DFT results

Q: What does HISS give for Np<sub>2</sub>S<sub>5</sub> (space group P4<sub>2</sub>/nmc, No. 137)?
A: The computed E<sub>g</sub> is 0.00 eV.